Simulation summary

formula & case & method & remark & reaction energy from the separated reactants to the adsorbed products [eV] \\
\hline
bare W(110) & reaction Mo(CO)6 → Mo(CO)5* + CO* at a full inhibitor layer of benzaldehyde (bound by benzaldehyde → C7H5O* + ½ H2; 2.0 per nm²), less one molecule per cell,, 1.48 nm² cell & optB88-vdW//r²SCAN+rVV10 & not checked against measurements & -4.92 \\